Computed values

Within PBE, PdRh (Pmmn) (2 + 2 superlattice) is found to have a volume per atom of 14.7 A^3/atom. cubic BaSrHfSnO6 (#216) (1/1 superlattice) was studied in MS2, where its electron effective mass m* equals 0.35 m_e. Within PBE, orthorhombic Na2AuAs (#63) is found to have a formation enthalpy of -0.50 eV/atom. Within HSE06@PBE, orthorhombic SnGeSTe (#26) is found to have a computed band-gap energy of 0.58 eV. MoWN2 (P3m1) (2 + 2 superlattice) was studied in BLYP (remark: doubtful: it includes the strain energy of another functional's geometry), where its formation enthalpy equals -0.38 eV/atom. rhombohedral MoTeSe (#160) was studied in PBE+D3(BJ), where its compression modulus equals 54 GPa. tetragonal Zr2Ta2C2PN (#123) (1/1 superlattice) was studied in MACE-MPA-0 (machine-learned potential), where its C44 equals 89.01 GPa, its Poisson's ratio (Voigt–Reuss–Hill average) equals 0.273, its polycrystalline longitudinal elastic wave velocity v_l equals 6.403 km s⁻¹, its polycrystalline shear wave velocity equals 3.576 km s⁻¹ and its Debye characteristic temperature from elastic data equals 506.5 K. A sheet of HfSSe (two layers, parallel, S over S) was studied in PBEsol, where its valence band maximum below the vacuum level equals 5.72 eV.